DFT results

formula  symmetry  system  method  V/N [Å³/atom]
Cu6PtNiIrCo  Pm  m/n superlattice, m = 1, n = 1  PET-OMat-S (machine-learned potential)  12.3